bare TiN(100) slab, MoO2Cl2 adsorbed on a full inhibitor layer of isopropanol (bound by iPrOH → C3H7O* + ½ H2; 5.0 per nm²), less one molecule per cell,, 1.78 nm² cell | optB88-vdW//r2SCAN+rVV10 (remark: not checked against measurements; it binds more strongly between the inhibitors) | adsorption energy for molecular (undissociated) adsorption, negative if favourable: -1.59 eV
bare W(110), reaction [C4H9S]* + Mo(MeCp)(CO)2(NO) → MeCp* + [C4H9S]Mo(CO)2(NO) (Mo(MeCp)(CO)2(NO) = dicarbonyl(methylcyclopentadienyl)(nitrosyl)molybdenum) at a full inhibitor layer of butanethiol (bound by BuSH → C4H9S* + ½ H2; 6.1 per nm²), 1.48 nm² cell | r2SCAN+rVV10 (remark: not checked against measurements; a structure isn't fully relaxed; an inhibitor lifts off the surface, over an unknown barrier; includes a rearrangement of the surface; other bonds change too; the top may be a constrained point on the way into the layer) | apparent barrier (transition state vs. separated reactants): 4.36 eV
OH-terminated amorphous SiO2 (4.1 OH nm⁻²), reaction O-H* + Ir(MeCp)(chd) → O-Ir(MeCp)(chd·H)* (Ir(MeCp)(chd) = (1,3-cyclohexadiene)(methylcyclopentadienyl)iridium) at a full inhibitor layer of (dimethylamino)trimethylsilane (bound by SiMe3(NMe2) + H* → SiC3H9* + C2H7N; 2.8 per nm²), less one molecule per cell,, 1.45 nm² cell, gas at 10 Pa | transition-state theory on HSE06-D3(BJ)//r2SCAN+rVV10 (remark: not checked against measurements; one patch of a glass that a learned potential made; the product can fall back, so it assumes a further step that takes 1 s; the slab has a lower form; with estimated vibrations) | lg(r_net / s⁻¹) per site, competing pathways excluded, T = 150 °C: -25.0 | lg(r_net / s⁻¹) per site, competing pathways excluded, T = 250 °C: -23.1 | lg(r_net / s⁻¹) per site, competing pathways excluded, T = 350 °C: -21.9
amorphous HfO2 with 6.7 OH per nm², tetrakis(dimethylamido)hafnium adsorbed on a full inhibitor layer of imidazole (bound by imidazole + OH* → C3H3N2* + H2O; 3.3 per nm²), 1.19 nm² cell | rev-vdW-DF2//r2SCAN+rVV10 (remark: not checked against measurements; one patch of a glass that a learned potential made) | adsorption energy for molecular (undissociated) adsorption, negative if favourable: -1.19 eV
amorphous MoO3 with 4.1 OH/nm² (model of the native oxide on Mo), reaction O-H* + Ru(tmm)(CO)3 → O-Ru(CO)3(tmm·H)* (Ru(tmm)(CO)3 = tricarbonyl(trimethylenemethane)ruthenium) at a full inhibitor layer of aniline (bound by aniline + OH* → C6H6N* + H2O; 2.7 per nm²), 1.46 nm² cell, gas at 10 Pa | transition-state theory on r2SCAN+rVV10 (remark: not checked against measurements; a surface atom is drawn up, over an unknown barrier; from a constrained structure, not a true saddle; one patch of a glass that a learned potential made; with estimated vibrations) | log10 of the frequency factor for reaction of the adsorbed molecule in s⁻¹ at 250 °C: 13.2 | log10 of the first-order rate constant for reaction of the adsorbed species, in s⁻¹, at 250 °C: 0.1
hydroxylated rutile SnO2(110), with 4.7 terminal OH and 4.7 bridging OH per nm², reaction O-H* + HfCl4 → O-HfCl3* + HCl at a full inhibitor layer of (dimethylamino)trimethylsilane (bound by SiMe3(NMe2) + H* → SiC3H9* + C2H7N; 2.3 per nm²), 1.29 nm² cell, gas at 10 Pa | transition-state theory on r2SCAN+rVV10 (remark: not checked against measurements; from a constrained structure, not a true saddle; sensitive to the slab's thickness; with estimated vibrations) | log10 of the frequency factor for reaction of the adsorbed molecule in s⁻¹ at 250 °C: 11.6 | log10 of the first-order rate constant for reaction of the adsorbed species, in s⁻¹, at 250 °C: -2.8
a-Al2O3 with 7.2 F/nm², HfCl4 adsorbed on a full inhibitor layer of (dimethylamino)trimethylsilane (bound by SiMe3(NMe2) → SiMe3(NMe2)*; 0.9 per nm²), 1.11 nm² cell | optB88-vdW//r2SCAN+rVV10 (remark: not checked against measurements; includes a rearrangement of the surface; one patch of a glass that a learned potential made; the slab has a lower form) | adsorption energy for molecular (undissociated) adsorption, negative if favourable: -1.41 eV
β-Si3N4(0001) with 6.0 OH and 6.0 NH per nm², carrying the product of O-H* + Mo(PhEt)2 → O-Mo(PhEt)(PhEt·H)*, reaction Mo(PhEt)(PhEt·H)* + H2 → Mo(PhEt·H)(H2)* + PhEt (with the co-reactant's H-H bond parted), 1.50 nm² cell | r2SCAN+rVV10 (remark: not checked against measurements; the reference surface relaxed to a lower form; the slab has a lower form; the surface rearranged as it relaxed) | E(separated products) − E(separated reactants): 0.40 eV
amorphous RuO2 film on Ru(0001) bearing 3.8 OH/nm² (model of the native oxide on Ru), reaction Ru(EtCp)2 → C14H17Ru* + H* (by C-H scission; Ru(EtCp)2 = bis(ethylcyclopentadienyl)ruthenium) at a full inhibitor layer of acetic acid (bound by AcOH + OH* → C2H3O2* + H2O; 3.8 per nm²), less one molecule per cell,, 1.57 nm² cell, gas at 10 Pa | transition-state theory on rev-vdW-DF2//r2SCAN+rVV10 (remark: not checked against measurements; from a constrained structure, not a true saddle; its electronic state is in doubt; one patch of a glass that a learned potential made; the reference layer relaxed to a lower form; with estimated vibrations) | Arrhenius activation energy of the reaction from the adsorbed state at 250 °C: 1.65 eV | log10 of the first-order rate constant for reaction of the adsorbed species, in s⁻¹, at 250 °C: -2.4 | lg(k_rev/s⁻¹), T = 250 °C: 6.9 | log10 of the one-way (forward) rate per site in s⁻¹ at 250 °C, with no reverse reaction: -10.1
wurtzite CoO(0001) with 5.7 bridging OH per nm² (a model of cobalt's native oxide), reaction Ru(EtCp)2 → C14H17Ru* + H* (by C-H scission, and then H2O leaves to the gas; Ru(EtCp)2 = bis(ethylcyclopentadienyl)ruthenium) at a full inhibitor layer of 3-hexyne (bound by hexyne + H* → C6H11*; 2.8 per nm²), less one molecule per cell,, 1.40 nm² cell, gas at 10 Pa | transition-state theory on rev-vdW-DF2//r2SCAN+rVV10 (remark: not checked against measurements; this method nearly closes the oxide's gap; with estimated vibrations) | Arrhenius activation energy of the reaction from the adsorbed state at 250 °C: 1.37 eV | log10 of the first-order rate constant for reaction of the adsorbed species, in s⁻¹, at 250 °C: -1.1 | lg(k_rev/s⁻¹), T = 250 °C: 9.0 | Arrhenius desorption energy E_des of the gaseous product, T = 250 °C: 0.84 eV | common logarithm of k_des in s⁻¹ for the volatile product at 250 °C: 9.0 | log10 of the reactive sticking coefficient at 250 °C: -12.9
hydroxylated monoclinic ZrO2(-111) facet bearing 4.5 bridging OH groups per square nanometer, reaction O-H* + MoO2Cl2 → O-MoO2Cl* + HCl at a full inhibitor layer of butanethiol (bound by BuSH + OH* → C4H9S* + H2O; 3.0 per nm²), 1.33 nm² cell, gas at 10 Pa | transition-state theory on HSE06-D3(BJ)//r2SCAN+rVV10 (remark: not checked against measurements; from a constrained structure, not a true saddle; the products lie above the transition state; the separated products may be too high; with estimated vibrations) | lg(r_net / s⁻¹) per site, competing pathways excluded, T = 250 °C: 2.6 | lg(r_net / s⁻¹) per site, competing pathways excluded, T = 400 °C: 4.1 | lg(r_net / s⁻¹) per site, competing pathways excluded, T = 550 °C: 4.1
clean Cu(111) surface, tetraisopropoxohafnium adsorbed on a full inhibitor layer of acetic acid (bound by AcOH → C2H3O2* + ½ H2; 6.7 per nm²), less one molecule per cell,, 1.48 nm² cell, gas at 10 Pa | transition-state theory on r2SCAN+rVV10 (remark: not checked against measurements; with estimated vibrations) | log10(equilibrium coverage) of the molecularly adsorbed species at 250 °C, as a fraction of sites and with reactions neglected: -8.2
clean Ru(0001) surface, reaction [C6H6N]* + Hf(MeCp)2Me2 → Me* + [C6H6N]Hf(MeCp)2Me* (Hf(MeCp)2Me2 = dimethylbis(methylcyclopentadienyl)hafnium) at a full inhibitor layer of aniline (bound by aniline → C6H6N* + ½ H2; 1.9 per nm²), 1.57 nm² cell | optB88-vdW//r2SCAN+rVV10 (remark: not checked against measurements; an unconfirmed saddle) | apparent barrier (transition state vs. separated reactants): -0.58 eV | ETS − EIS, with the adsorbed state as initial state (IS): 0.53 eV
4H-SiC(0001) surface with each outermost Si atom capped by a single H, reaction Si-H* + Hf(OtBu)4 → Si-Hf(OtBu)3* + tBuOH (Hf(OtBu)4 = tetrakis(tert-butoxo)hafnium), 1.56 nm² cell | r2SCAN+rVV10 (remark: this method missed its lab check on barriers; from a constrained structure, not a true saddle; on the hexagonally stacked one of this polytype's two terraces) | ETS − EIS, with the adsorbed state as initial state (IS): 2.23 eV | apparent barrier (transition state vs. separated reactants): 1.55 eV
Si(100)-(2×1), with one NH2 and one H on each dimer, and every NH2 on the same side of the row, reaction N-H* + MoCl5 → N-MoCl4* + HCl at a full inhibitor layer of butanethiol (bound by BuSH + NH2* → C4H9S* + NH3; 3.4 per nm²), less one molecule per cell,, 1.18 nm² cell, gas at 10 Pa | transition-state theory on optB88-vdW//r2SCAN+rVV10 (remark: not checked against measurements; from a constrained structure, not a true saddle; the products lie above the transition state; with estimated vibrations) | log10 of the first-order rate constant for reaction of the adsorbed species, in s⁻¹, at 400 °C: 5.2
clean Mo(110) surface, reaction C2H3O* → CH3* + CO* at a full inhibitor layer of acetic acid (bound by AcOH → C2H3O* + O* + ½ H2; 3.9 per nm²), 1.54 nm² cell | transition-state theory on rev-vdW-DF2//r2SCAN+rVV10 (remark: r2SCAN+rVV10 missed its lab check on layers' densities and losses; faster ways of decomposing weren't searched; the product can fall back, so it assumes a further step that takes 1 s; the products may lie far above their lowest places; with estimated vibrations) | lg(r_net / s⁻¹) per site, competing pathways excluded, T = 150 °C: -11.8